Calculated properties

compound  symmetry  system  theory  remark  result
WSnO5  Amm2  +1% isotropic strain within the (010) plane  GGA-PBEsol  -  strain energy per atom 3.597 meV atom⁻¹; mean in-plane stress σ_∥ (positive = tensile) 4.013 GPa
HfAlN2F  P-6m2  -  PET-MAD-S 1.6 (machine-learned potential)  -  elastic constant C44 35.62 GPa; polycrystalline Poisson's ratio ν (Hill average) 0.338; polycrystalline longitudinal sound velocity 6.194 km s⁻¹; transverse wave speed c_T in a polycrystalline solid 3.068 km s⁻¹; Debye temperature derived from elastic moduli 456.9 K
TiGe  F-43m  -  GGA-PBE  doubtful: the cell is unstable against strain in DFT  elastic constant C11 51.97 GPa; elastic constant C12 64.96 GPa; elastic constant C44 -11.58 GPa
pyrite-type palladium disulfide  Pa-3  -  PET-MAD-S 1.6 (machine-learned potential)  -  lowest optical-branch frequency at the BZ center (negative for an imaginary mode) 86.27 cm^-1